DFT results

When CaNbNO2 (P4mm) is calculated with LDA (remark: doubtful), the reciprocal of the direction-averaged inverse hole effective mass is 0.595 m0.

We ran LMBJ on the scandium gallium aluminum nitride ScGaAlN3 (Imm2) and found that its reciprocal of the direction-averaged inverse hole effective mass is 0.602 m0.

We ran r2SCAN on K2NaLiZn2O4 (Cm) (remark: doubtful) and found that its reciprocal of the direction-averaged inverse hole effective mass is 1.365 m0.

We ran LDA on RbZnSbI6 (P312) (remark: doubtful) and found that its reciprocal of the direction-averaged inverse hole effective mass is 2.949 m0.

We ran r2SCAN on CaMg2PAs (P3m1) and found that its reciprocal of the direction-averaged inverse hole effective mass is 0.350 m0.

When CuIrSiS4 (Imma) is calculated with r2SCAN (remark: doubtful), the reciprocal of the direction-averaged inverse hole effective mass is 0.596 m0.

When AlB4N5 (I-4m2) is calculated with TM (remark: doubtful), the reciprocal of the direction-averaged inverse hole effective mass is 0.953 m0.

We ran WC on Zn4Hg2Se2TeS3 (C2) and found that its reciprocal of the direction-averaged inverse hole effective mass is 0.147 m0.

When Ge2SeS (Cm) is calculated with r2SCAN+rVV10 (remark: doubtful: the gap is so narrow that the bands may be inverted), the reciprocal of the direction-averaged inverse hole effective mass is 0.655 m0.

We ran r2SCAN on CaAl2S4 (I422) and found that its reciprocal of the direction-averaged inverse hole effective mass is 1.152 m0.

We ran PBEsol on the rubidium sodium lithium selenide Rb2NaLiSe2 (P-4m2) and found that its reciprocal of the direction-averaged inverse hole effective mass is 1.007 m0, its Hill shear modulus is 11.87 GPa, its Young's modulus (Voigt–Reuss–Hill average) is 30.34 GPa, its single-crystal elastic constant C11 is 40.79 GPa and its single-crystal elastic constant C12 is 11.53 GPa.

We ran TASK on the magnesium zirconium titanium nitride Mg2ZrTiN4 (P2/m) and found that its reciprocal of the direction-averaged inverse hole effective mass is 0.463 m0.

We ran WC on the lithium magnesium hafnium selenide Li2MgHfSe4 (P2/m) and found that its reciprocal of the direction-averaged inverse hole effective mass is 0.411 m0.

We ran PBEsol+D3(BJ) on AlGaSi2O6 (P31m) and found that its reciprocal of the direction-averaged inverse hole effective mass is 0.698 m0.

When Ra2SeF2 (I4/mmm) is calculated with PBEsol (remark: doubtful), the reciprocal of the direction-averaged inverse hole effective mass is 1.056 m0.

When the calcium magnesium germanide CaMgGe (F-43m) is calculated with PBEsol+D3 (remark: doubtful), the reciprocal of the direction-averaged inverse hole effective mass is 1.060 m0.

When NiNb2O6 (C2/m) is calculated with PBEsol (remark: doubtful), the reciprocal of the direction-averaged inverse hole effective mass is 1.358 m0.

We ran r2SCAN on Ca4SbTe2Cl (I4/mmm) and found that its reciprocal of the direction-averaged inverse hole effective mass is 0.605 m0.

We ran r2SCAN on the beryllium zinc sulfide BeZnS2 (Pmc2_1) and found that its reciprocal of the direction-averaged inverse hole effective mass is 0.605 m0 and its ΔE relative to P-4m2 is -6.28 meV atom⁻¹.

We ran LDA on AuC2N3 (Cmcm) (remark: doubtful: it relaxed to a cell whose proportions differ from the given one's by over 8%) and found that its reciprocal of the direction-averaged inverse hole effective mass is 0.509 m0.

We ran r2SCAN on the silver rhodium sulfide AgRhS2 (P3m1) and found that its reciprocal of the direction-averaged inverse hole effective mass is 1.081 m0 and its ΔE relative to R-3m is 62.14 meV atom⁻¹.

When Sr2Ag2SeTeF2 (P4mm) is calculated with r2SCAN, the reciprocal of the direction-averaged inverse hole effective mass is 0.555 m0.

When Ga2AlAsSeS2 (Cm) is calculated with PBEsol (remark: doubtful: the gap is so narrow that the bands may be inverted), the reciprocal of the direction-averaged inverse hole effective mass is 0.575 m0.

When Al5P2AsN2 (I-4m2) is calculated with r2SCAN, the reciprocal of the direction-averaged inverse hole effective mass is 0.463 m0.